DFT results

## methylated a-SiO2 slab modeling SiOCH, bearing 2.8 Si-CH3 groups and 1.4 OH groups per nm², reaction O-H* + SiMe3(NMe2) → O-SiMe3* + HNMe2 (SiMe3(NMe2) = (dimethylamino)trimethylsilane), lateral cell area 1.45 nm², under 10 Pa of gas
transition-state theory on rev-vdW-DF2//r²SCAN+rVV10 results
remark: not checked against measurements; one patch of a glass that a learned potential made; the slab may have a lower form
E_a for desorption of the gaseous product (Arrhenius, 250 °C): 0.29 eV
decadic logarithm of the rate constant for release of the gaseous product from the surface in s⁻¹ at 250 °C: 12.9